{"compound": "Mg₃BeSi₂O₈", "space_group": "#146", "method": "r2SCAN, quasi-harmonic to first order", "average linear CTE at room temperature (r2SCAN) [×10⁻⁶ K⁻¹]": 1.7, "average linear thermal expansion coefficient from 300 to 1000 K calculated with r2SCAN [×10⁻⁶ K⁻¹]": 3.7, "average Grüneisen parameter at room temperature (r2SCAN)": 0.27, "constant-volume thermal pressure coefficient at room temperature from the r2SCAN functional [MPa/K]": 0.64}
{"compound": "Li6SnGeSb6Te14", "space_group": "R3", "system": "temperature: 600, bands: hse06, carriers: electrons, doping: 19", "method": "derived from strained cells' stresses (r2SCAN)", "vL [km s⁻¹]": 3.0}
{"compound": "GaAl₄N₅", "space_group": "#156", "system": "temperature: 300, grain: 20", "method": "r2SCAN meta-GGA", "lattice contribution to the thermal conductivity at room temperature, maximized over direction (Boltzmann equation, r2SCAN functional) [W m⁻¹ K⁻¹]": 190.31, "lattice contribution to the thermal conductivity at room temperature (directional average, single isotope per element, r2SCAN + BTE) [W m⁻¹ K⁻¹]": 152.39, "4-phonon to total scattering rate ratio for heat-carrying modes (phonon BTE, r2SCAN, 300 K) [%]": 2.0, "phonon MFP at 50% of cumulative κL at room temperature from the Boltzmann transport equation with r2SCAN [nm]": 187.0, "r2SCAN phonon thermal conductivity in the a direction at room temperature from Boltzmann transport theory [W m⁻¹ K⁻¹]": 190.31, "lattice thermal conductivity along the b axis at room temperature (BTE, r2SCAN) [W m⁻¹ K⁻¹]": 190.31}
{"compound": "Ba₃MgAu₃(100) surface", "space_group": "#12", "method": "r2SCAN meta-GGA", "E_surf [J/m²]": 0.5}
{"compound": "LiSrAlSb2", "space_group": "P2/m", "method": "r2SCAN meta-GGA", "compression modulus [GPa]": 40}
{"compound": "KLiBa2Ag2Te6", "space_group": "Pmmn", "method": "r2SCAN+rVV10", "difference in %R between polarizations (λ = 633 nm) [points]": 43, "CIELAB a* − b*": 38}
{"compound": "SnS(112̄6) surface", "space_group": "#160", "method": "r2SCAN+rVV10", "remark": "perhaps lowered by a distortion", "E_surf [J/m²]": 0.3}
{"compound": "NiTeO₃", "space_group": "#62", "system": "temperature: 300", "method": "Boltzmann equation in PET-OMat, on a structure that the potential relaxed and DFT didn't", "relative weight of the Wigner coherence term in κ_lat at room temperature (BTE with an ML interatomic potential) [%]": 10.60, "four-phonon scattering fraction for heat-carrying phonons at room temperature (BTE, MLIP) [%]": 4.9, "thermal-conductivity-weighted median phonon mean free path at room temperature from the BTE with a machine-learning interatomic potential [nm]": 18.8, "a-axis lattice thermal conductivity at room temperature (BTE, machine-learned potential) [W m⁻¹ K⁻¹]": 3.14, "b-axis lattice thermal conductivity at room temperature (machine-learned interatomic potential, phonon BTE) [W m⁻¹ K⁻¹]": 3.70, "κL,c(300 K) from MLIP + phonon BTE [W m⁻¹ K⁻¹]": 3.56}
{"compound": "lepidocrocite-type VO(OH)", "space_group": "#36", "system": "temperature: 300", "method": "Boltzmann equation in r2SCAN+rVV10", "mean fractional phonon linewidth ⟨Γ/ω⟩ at room temperature from vdW-corrected r²SCAN [%]": 1.3, "off-diagonal share of the lattice thermal conductivity at room temperature from r2SCAN Boltzmann transport [%]": 1.03}
{"compound": "Co₃AlO₆", "space_group": "#146", "method": "HSE06 hybrid DFT", "theoretical energy band gap [eV]": 3.8}
{"compound": "MnFeB4", "space_group": "Pmc21", "method": "r2SCAN meta-GGA", "average volume per atom [Å3/atom]": 7}
{"compound": "LiAgIn₂Se₄", "space_group": "#82", "method": "r2SCAN meta-GGA", "average volume per atom [Å3/atom]": 27}